Calculated properties

* Zn$_4$MoTi in F$\bar{4}$3m: PBEsol (remark: without LO-TO splitting) highest zone-center phonon 362 cm-1
* TaSnMnS$_6$ in P3m1: r²SCAN+rVV10 magnetic moment 0.34 μB/atom
* Cu2Sc2SO3 in Cm: optPBE-vdW formation energy -2.23 eV/atom
* Al$_2$Ag$_2$La in I4/mmm, under biaxial strain of +0.75% in the (110) plane: HSE06 (remark: without LO-TO splitting) highest zone-center phonon 332 cm-1
* Ta4ZrNbW2Co4 in Amm2, +1.5% biaxial strain in the (001) plane: HSE06 theoretical band gap 0.00 eV
* CdZr$_4$ in I4/mmm: r2SCAN density 6.999 g/cm³, mean distance to the nearest neighbour 3.165 Å, lattice constant a 3.172 Å, lattice constant c 22.51 Å, mean distance from the Cd site to its 12 nearest neighbours 3.164 Å
* GaAuYMg in F$\bar{4}$3m: TM volume 19.9 Å³/atom
* As$_2$S$_2$Se in R$\bar{3}$m, at the lattice parameters of Sb$_2$S$_2$Se: vdW-DF-cx lowest optical phonon at the zone centre (negative if imaginary) -113.3 cm⁻¹
* NbTa$_2$AsP$_2$ in Amm2, uniaxial [001] strain of -2%: PBEsol (remark: without LO-TO splitting) highest zone-center phonon 379 cm-1
* AlNiPdBa in R3m: LDA density of states within about 0.2 eV of the Fermi level 0.509 states/eV per atom, mean Fermi velocity 4.411 10⁵ m/s
* KRbBr$_2$F$_2$ in Cmcm, under biaxial strain of +1.5% in the (100) plane: r2SCAN energy relative to the unstrained cell 1.877 meV/atom, mean in-plane stress, positive in tension 0.758 GPa
* Hg$_3$MgSSe$_2$Te in Cm, under biaxial strain of +2.4% in the (100) plane: SevenNet-l3i5+D3(BJ) (machine-learned potential) volume 29.7 Å³/atom
* B3N2As in I-4m2: HSE06 theoretical smallest direct gap 2.003 eV
* Ti$_6$GeSi in P$\bar{6}$m2: r²SCAN+SOC volume 15.7 Å³/atom
* Al$_6$CoLa in P4/mmm: r2SCAN resistivity at 300 K 20.5 μΩ cm
* AlMgCu$_6$ in Fm$\bar{3}$m, at the lattice parameters of Pt$_6$MgAl: HSE06 density of states within about 0.2 eV of the Fermi level 0.258 states/eV per atom